When the reaction Si-N + HCl → Si-Cl + H-N of one molecule with one Si-N bond in Si2N2O with an amorphous structure (at one 1.73 Å bond picked for a low transition state, with the attacked Si bonded to 1 O and 3 N, and the leaving N to 3 Si at angles of 93° and 156° to the bond) is calculated with r2SCAN+rVV10 (remark: a learned potential made the glass; the attacked bond doesn't fully break; a higher saddle may lie on the way), the calculated zone-centre energy gap of the cell at the reaction's saddle point is 3.22 eV.
We ran PBEsol on r2SCAN geometries on the recoil ejection of Hf from the surface of monoclinic HfO2(-111):S (6.9 S per nm² in place of O, initially bare) (kick along the outward normal to the Hf atom, which has 5 Hf-S bonds to the surface and lies 1.21 Å below the highest atom, 1.31 nm² cell at 0 K) (remark: not checked against measurements) and found that its neutral Hf removal energy at frozen geometry is 16.93 eV.
We ran optB88-vdW//rev-vdW-DF2 on AlCl3* → AlCl2* + Cl* on Rh-precovered Al/Rh-terminated RhAl(110) (15.8 Rh/nm²) (1.01 nm² cell) (remark: the same calculation in rev-vdW-DF2 missed its lab check on clean surfaces' barriers; an adsorbed state may be short-lived) and found that its activation energy from the adsorbed reactant is 0.13 eV.
When a P substitutional on Al (P_Al) in cubic Al4Sb3As (space group P-43m) (an ordered alloy) is calculated with G0W0 from r2SCAN + r2SCAN+rVV10 relaxation energies (remark: spin-orbit coupling matters here, and is left out; a charge may not be stable; not converged with the cell's size; not checked against measurements), the trap level Et − Ev (2+/+) is 0.38 eV.